DFT results

According to transition-state theory on optB88-vdW//r²SCAN+rVV10, MoO2Cl2 adsorbed on a full inhibitor layer of 1,2,4-triazole (bound by triazole + OH* → C2H2N3* + H2O; 3.4 per nm²) on amorphous SiO2 with 4.1 OH per nm² (1.45 nm² cell, gas at 10 Pa) (remark: not checked against measurements; one patch of a glass that a learned potential made; the slab has a lower form; with estimated vibrations) has a log10 of the equilibrium fractional coverage by the intact molecule, ignoring reactions (400 °C) of -6.0.
At the transition-state theory on rev-vdW-DF2//r²SCAN+rVV10 level, bis(ethylcyclopentadienyl)ruthenium adsorbed on a full inhibitor layer of aniline (bound by aniline + OH* → C6H6N* + H2O; 4.2 per nm²), less one molecule per cell, on Cu2O(100) with 5.6 bridging OH per 100 Å² (model for the native oxide on copper) (1.43 nm² cell, gas at 10 Pa) (remark: not checked against measurements; with estimated vibrations) shows a log10 of the equilibrium fractional coverage by the intact molecule, ignoring reactions (250 °C) of -8.6.
At the transition-state theory on optB88-vdW//r²SCAN+rVV10 level, bis(ethylbenzene)molybdenum adsorbed on a full inhibitor layer of ethanol (bound by EtOH → C2H5O* + ½ H2; 5.9 per nm²), less one molecule per cell, on Mo (110), bare (1.54 nm² cell, gas at 10 Pa) (remark: not checked against measurements; the reference layer relaxed to a lower form; with estimated vibrations) shows a log10 of the equilibrium fractional coverage by the intact molecule, ignoring reactions (250 °C) of -6.5.
At the transition-state theory on rev-vdW-DF2//r²SCAN+rVV10 level, MoOF4 adsorbed on a full inhibitor layer of acetic acid (bound by AcOH → C2H3O2* + ½ H2; 7.4 per nm²), less one molecule per cell, on W (110), bare (1.48 nm² cell, gas at 10 Pa) (remark: not checked against measurements; the inhibitors move aside, over an unknown barrier; with estimated vibrations) shows a log10 of the equilibrium fractional coverage by the intact molecule, ignoring reactions (400 °C) of -7.3.
At the transition-state theory on r²SCAN+rVV10 level, tricarbonyl(cycloheptatriene)molybdenum adsorbed on a full inhibitor layer of (dimethylamino)trimethylsilane (bound by SiMe3(NMe2) + H* → SiC3H9* + C2H7N; 2.7 per nm²) on amorphous Al2O3 surface with an OH density of 7.2 nm⁻² (1.11 nm² cell, gas at 10 Pa) (remark: not checked against measurements; one patch of a glass that a learned potential made; the slab has a lower form; with estimated vibrations) shows a log10 of the equilibrium fractional coverage by the intact molecule, ignoring reactions (250 °C) of -6.9.
According to transition-state theory on optB88-vdW//r²SCAN+rVV10, MoCl5 adsorbed on a full inhibitor layer of acetic acid (bound by AcOH + OH* → C2H3O2* + H2O; 4.5 per nm²), less one molecule per cell, on hydroxylated m-ZrO2(-111), bridging OH coverage 4.5 nm⁻² (1.33 nm² cell, gas at 10 Pa) (remark: not checked against measurements; with estimated vibrations) has a log10 of the equilibrium fractional coverage by the intact molecule, ignoring reactions (400 °C) of -6.2.
At the transition-state theory on optB88-vdW//r²SCAN+rVV10 level, RuO4 adsorbed on a full inhibitor layer of HCOOH (bound by HCOOH + NH2* → CHO2* + NH3; 4.3 per nm²) on NH2/NH-terminated amorphous Si3N4 (4.3 NH2/nm², 4.3 NH/nm²) (1.16 nm² cell, gas at 10 Pa) (remark: not checked against measurements; one patch of a glass that a learned potential made; the slab has a lower form; with estimated vibrations) shows a log10 of the equilibrium fractional coverage by the intact molecule, ignoring reactions (250 °C) of -6.5.
At the transition-state theory on optB88-vdW//r²SCAN+rVV10 level, MoO2Cl2 adsorbed on a full inhibitor layer of pyridine (bound by pyridine → C5H4N* + ½ H2; 4.7 per nm²), less one molecule per cell, on Cu (111), bare (1.48 nm² cell, gas at 10 Pa) (remark: not checked against measurements; the inhibitors move aside, over an unknown barrier; with estimated vibrations) shows a log10 of the equilibrium fractional coverage by the intact molecule, ignoring reactions (400 °C) of -4.2.